MnFe2Al3 (space group P4/mmm)
functional: HSE
electronic DOS in a window of about ±0.2 eV centered on the Fermi energy: 0.413 states/eV per atom
spin polarization ratio near the Fermi energy: -5.70 %
largest single-site spin moment (m_max): 3.386 μB